- Ge5SiN8 (space group I-4), +2.25% shear strain between [100] and [001]: DFT (r2SCAN) lowest optical phonon at the zone centre (negative if imaginary) 162.1 cm⁻¹, mean electronic relative permittivity 5.134, long-wavelength refractive index (mean over directions) 2.266
- ScGaN2 (space group P4/mmm): DFT (PBEsol) density 5.659 g/cm³, mean distance to the nearest neighbour 2.182 Å